Computed values

ScZrZn2 (Fm-3m), (110) surface, 4.7 Å film by r2SCAN+SOC (remark: doubtful) → electronic DOS in a window of about ±0.2 eV centered on the Fermi energy 1.286 states/eV per atom
Y-Ag-Cu compound Y5AgCu2 (I4/mcm, No. 140), neutral Cu self-interstitial, 32-atom supercell by r²SCAN → maximum displacement of a host atom from its unrelaxed position 0.575 Å
Ca3Pd2Au (Cmmm), (010) surface, 7.4 Å film by GGA-PBEsol → γ_surf 0.84 J m-2
CdSbO2Cl (P21/m) by r2SCAN+rVV10 → mean atomic volume 17.8 Å³ per atom
scandium zirconium bismuth arsenide Sc2Zr2BiAs (I4mm, No. 107), neutral antisite Zr on the Bi sublattice, 30-atom cell, chemical potentials of the pure elements by HSE (remark: doubtful: it includes the strain energy of another functional's geometry) → defect formation enthalpy ΔHf 3.62 eV
CuC2N3 (Cmcm), Ir substituting for Cu, 25% Ir by HISS → calculated width of the largest electronic gap close to EF 1.421 eV, calculated energy gap between occupied and unoccupied states 1.421 eV
La-Pt-Ni-In compound La2Pt3NiIn2 (P3m1, No. 156), neutral antisite In on the Ni sublattice, 32-atom supercell by r²SCAN → average outward movement of the atoms coordinating the defect site 0.051 Å, maximum displacement of a host atom from its unrelaxed position 0.297 Å
CsScCdCl6 (P312), (11-20) surface, 10.0 Å film by HSE → γ_surf 0.17 J m-2